First-principles data

MS1 gives CuF₆Pt (R3̄) (+2% uniaxial strain along [0001]) a total magnetic moment per atom of 0.12 Bohr magnetons per atom.
r2SCAN+D3(BJ) gives Li2MgI4 (Cmmm) (on the lattice of Li2CdI4) a lowest zone-center optical phonon frequency (negative if imaginary) of 50.96 1/cm, a mean high-frequency relative permittivity of 3.821 and a long-wavelength index of refraction (isotropic average) of 1.955.
PET-OMat-S+D3(BJ) (machine-learned potential) predicts that Ga2NAs (P3m1) has a lowest zone-center optical phonon frequency (negative if imaginary) of 46.49 1/cm.
r2SCAN predicts that Be₂Cd₃HgTe₆ (P3m1) has a directionally averaged hole effective mass (harmonic mean) of 0.241 m0.
rVV10 predicts that Bi₂GeSTe₃ (R3m) has a ΔE_f of -0.26 eV per atom.
MACE-MPA-0 (machine-learned potential) gives CNVZr₃ (Imm2) a lowest zone-center optical phonon frequency (negative if imaginary) of 109.6 1/cm.
PBEsol gives Ag₃NbS₄ (I4̄3m) a lowest zone-center optical phonon frequency (negative if imaginary) of 30.69 1/cm and an optical birefringence (extraordinary minus ordinary) of 0.000.
HSE06 predicts that Al₃InN₃P (P3m1) has a volume per atom of 13.8 Å³ per atom.
PBEsol+D3 gives AlGaZn₂ (C2/m) a DOS near E_F (about ±0.2 eV) of 0.310 states/eV per atom and an average Fermi velocity of 13.43 10⁵ m/s.
PBEsol+U gives Ba₂OS₃Sn (Immm) a Debye temperature Θ_D from the average sound velocity of 282.7 K.
PET-OMat-S (machine-learned potential) gives BaMo₂O₄ (Cmcm) (remark: doubtful: it relaxed to a cell whose proportions differ from the given one's by over 8%) a G_Hill of 59.16 GPa, an isotropic Young's modulus in the Voigt–Reuss–Hill (VRH) scheme of 153.9 GPa, a maximum zone-centre vibrational frequency of the computational cell of 577.0 1/cm, a ν_H of 0.300, a polycrystalline longitudinal sound velocity of 5.651 km s⁻¹ and a v_t (polycrystal) of 3.018 km s⁻¹.
rVV10 gives AgZn₅ (P6̄2m) a calculated E_gap of 0.00 eV.